Calculated properties

Q: What does HSE06 with spin-orbit coupling where it matters, averaged at 300 K, over all directions give for Ca3VN3 in Cmcm?
A: The average effective mass of holes with the HSE06 hybrid functional is 1.46 m_0.

Task: estimate the HSEsol result for MgCd$_{2}$Te$_{3}$ in Cc.
Answer: electronic contribution to the dielectric constant 6.31, min. optical phonon freq. (Γ point) 32 cm^-1 and highest optical phonon frequency for q → 0 including the nonanalytic term 266 cm^-1

Q: What does HSE06 give for K2Zn6O7 in P42/mnm?
A: The calculated band gap E$_{g}$ is 2.56 eV.

Q: What does Boltzmann equation in the hybrid HSE06 give for LaMoO3 in Pnma (temperature: 300)?
A: The average fractional linewidth Γ/ω at T = 300 K from the HSE06 phonon BTE is 2.34 % and the off-diagonal fraction κ$_{OD}$/κ$_{L}$ at 300 K from phonon Boltzmann transport at the HSE06 level is 7.22 %.

Q: What does HSE06 give for CaGe(PO$_{4}$)$_{2}$ in C2/c?
A: The lattice thermal conductivity (LTC) along the highest-LTC direction, HSE06-BTE, 300 K is 4.81 W m⁻¹ K⁻¹.

Q: What does r2SCAN give for SrTiSi$_{2}$O$_{7}$ in Cmcm?
A: The shear modulus of elasticity is 50 GPa and the modulus of elasticity in tension is 130 GPa.

Q: What does r2SCAN+DMFT at 600 K with a fixed double counting, paramagnetic, with an assumed rate for phonons give for Mn$_{7}$Pd$_{9}$ in I4/mmm?
A: The electrical resistivity at 600 K from dynamical mean-field theory is 111 μΩ-cm and the S (DMFT, 600 K) is 28.4 μV/K.

Task: estimate the r2SCAN+rVV10 result for Ba$_{2}$ZnIn$_{3}$ in Cm.
Answer: bulk modulus B$_{0}$ 35 GPa

Q: What does Boltzmann equation in PBEsol give for Hg$_{2}$Zn$_{2}$TeS$_{3}$ in C2 (temperature: 300)?
A: The directionally averaged lattice thermal conductivity κ$_{l}$ at 300 K from the phonon BTE with PBEsol force constants is 1.16 W m⁻¹ K⁻¹, the phonon thermal conductivity κ$_{ph}$ in the direction where it is lowest, from the Boltzmann equation with the PBEsol functional at 300 K is 1.15 W m⁻¹ K⁻¹, the PBEsol-BTE phonon thermal conductivity anisotropy factor (maximum/minimum) at T = 300 K is 1.02, the PBEsol-BTE average phonon linewidth normalized by frequency at 300 K is 3.27 % and the fraction of lattice thermal conductivity due to wave-like tunneling at 300 K from the Boltzmann transport equation with PBEsol is 6.67 %.

Q: What does Boltzmann equation in r2SCAN give for Mg5ZnO6 in C2/m?
A: The ratio of largest to smallest principal lattice thermal conductivity at 300 K from the phonon Boltzmann equation at the r²SCAN level is 1.11, the κ$_{lat}$ along the lowest-conductivity axis (T = 300 K, BTE, r²SCAN) is 17.41 W m⁻¹ K⁻¹, the r2SCAN Boltzmann-equation mean phonon linewidth relative to frequency at 300 K is 1.24 % and the directionally averaged lattice thermal conductivity κ$_{L}$ at 300 K from the r2SCAN phonon BTE is 18.16 W m⁻¹ K⁻¹.

Task: estimate the r2SCAN result for Sm$_{6}$RuO$_{12}$ in R$\bar{3}$ (remark: 4f levels left out).
Answer: calculated band gap E$_{g}$ 0.10 eV

Task: estimate the r2SCAN result for InGaAsP in R3m.
Answer: formation energy per atom -0.37 eV atom⁻¹

Q: What does a calculation of the electrons' pair interaction (RPA screening on LDA's bands) give for Ta$_{4}$CoC$_{2}$ in Cmcm?
A: The electron-electron repulsion parameter μ is 0.34.

Task: estimate the r2SCAN result for Mn$_{3}$FeSi$_{4}$ in R3.
Answer: maximum local magnetic moment 2.11 μ_B, volume magnetization μ$_{0M}$ 0.91 T, magnitude of the spin polarization at the Fermi level 53 % and energetic preference for ferromagnetism over the lowest-lying alternative ordering 60 meV per magnetic atom

Task: estimate the r2SCAN+rVV10 result for the (001) surface of PbAu$_{2}$F$_{8}$ in P$\bar{1}$.
Answer: surface formation energy 0.37 J/m^2

Task: estimate the r2SCAN result for the (10$\bar{1}$0) surface of Ta$_{5}$Ge$_{3}$B in P6$_{3}$/mcm.
Answer: work function φ 4.62 eV

Task: estimate the r2SCAN+rVV10 result for the (110) surface of Li$_{4}$HgBi$_{3}$ in P4/mmm.
Answer: work function φ 3.73 eV

Q: What does r2SCAN+rVV10 give for Mo$_{3}$Se$_{3}$I in R$\bar{3}$ (remark: without scattering by electrons; metallic, and in good metals electrons carry most of the heat; the lattice part leaves out scattering by electrons, so may be too high)?
A: The κ$_{lat}$ along the a axis at 300 K from the phonon Boltzmann equation in r2SCAN is 4.05 W m⁻¹ K⁻¹, the b-axis lattice thermal conductivity at 300 K from the Boltzmann transport equation with r2SCAN is 4.05 W m⁻¹ K⁻¹, the phonon thermal conductivity along the c axis at 300 K from r2SCAN Boltzmann transport calculations is 4.23 W m⁻¹ K⁻¹, the isotopically pure average lattice thermal conductivity at 300 K (r2SCAN, BTE) is 4.14 W m⁻¹ K⁻¹ and the lattice contribution to the thermal conductivity at 300 K, maximized over direction (Boltzmann equation, r2SCAN functional) is 4.23 W m⁻¹ K⁻¹.

Q: What does r2SCAN+rVV10 give for Sr$_{2}$NbO$_{4}$ in I4/mmm?
A: The width of the transparency window above the lowest plasmon is 2.61 eV, the spectral width of the hyperbolic region is 0.55 eV, the C* is 5, the CIE 1976 lightness (L*) is 31, the a* is -3 and the b* value is -4.

Q: What does r2SCAN give for Rh3TmC in No. 221?
A: The mean atomic volume is 14.0 Å³/atom.

Experiment gives LaTa3O9 (perovskite) a band gap of 3.87 eV.
Task: estimate the r2SCANh result for LaTa$_{3}$O$_{9}$ in Pnma.
Answer: calculated band gap E$_{g}$ 4.15 eV

Task: estimate the QSGW with the vertex result for LaRhS$_{3}$ in Pnma.
Answer: E$_{g}$ (QSGW with vertex corrections) 1.28 eV and E$_{g}$^dir (QSGW + vertex) 1.33 eV

Task: estimate the r2SCANh, of the electrons alone, at long wavelengths result for Al$_{2}$Te$_{4}$O$_{11}$ in P2$_{1}$/c.
Answer: refractive index anisotropy (Δn) 0.040 and index of refraction (n) 1.925

Q: What does r2SCAN+rVV10 give for LiGaPo2 in I-42d?
A: The bulk modulus B$_{0}$ is 27 GPa.